Calculated properties

Within DFT (r2SCAN), InCrFBrCl (space group #47) (3/3 superlattice) is found to have an E_f of -1.5 eV per atom.
Zn₂Si (space group #225) was studied in hybrid DFT (HSE06), where its E_f equals 0.1 eV per atom.
Ba₂Sr₂Hg₃Ga (space group #6) (2/2 superlattice) was studied in r2SCAN+D3(BJ)-ATM, where its E_f equals -0.5 eV per atom.
AuB₂ (space group #191) was studied in RPA@r2SCAN, where its E_f equals 0.7 eV per atom.
TaMnO₂F₄ (space group #123) (1/1 superlattice) was studied in SCAN+rVV10 (remark: doubtful: it includes the strain energy of another functional's geometry), where its E_f equals -2.8 eV per atom.
Y2FeAu (space group P4/mmm) was studied in PET-OMat-S (machine-learned potential), where its E_f equals -0.4 eV per atom.
CaPd₂GeSi (space group #107) was studied in rMS-RPBEl (remark: doubtful: it includes the strain energy of another functional's geometry), where its E_f equals -0.8 eV per atom.
Within DFT-PBEsol, Mo₂B₃ (space group #63) is found to have an E_f of -0.4 eV per atom.
Within TM, Rh₈CuNi (space group #123) (1/1 superlattice) (remark: doubtful: it includes the strain energy of another functional's geometry) is found to have an E_f of 0.0 eV per atom.
Within DFT-PBEsol, W₂IrRh (space group #51) (2/2 superlattice) is found to have an E_f of -0.3 eV per atom.
ordered Na₀.₅Li₀.₅CaCl₃ (space group #146) (2/2 superlattice) was studied in DFT (r2SCAN), where its E_f equals -2.5 eV per atom.
Within DFT (r2SCAN), Ir3NiAu (space group P2/m) (1 + 1 superlattice) is found to have an E_f of 0.2 eV per atom.
Within PET-MAD-S 1.6 (machine-learned potential), Sr2AgPdAu8 (space group P-6m2) (2 + 2 superlattice) is found to have an E_f of -0.5 eV per atom.
Within DFT-PBEsol, ordered Ba₀.₅Sr₀.₅AuSi (space group #187) (1/1 superlattice) is found to have an E_f of -0.6 eV per atom.
Within LAK, Mg₂YLuAu₄Zn₄ (space group #10) (1/1 superlattice) (remark: doubtful: it includes the strain energy of another functional's geometry) is found to have an E_f of -0.5 eV per atom.
Within DFT (r2SCAN), ordered CoAlSi₀.₅Ge₀.₅ (space group #129) (2/2 superlattice) (remark: doubtful: it includes the strain energy of another functional's geometry) is found to have an E_f of -0.3 eV per atom.